Crystal, Space group, Functional, Remark, Formation energy per atom [eV atom⁻¹]
ilmenite NaBiO3, R-3, LDA, doubtful: it includes the strain energy of another functional's geometry, -1.42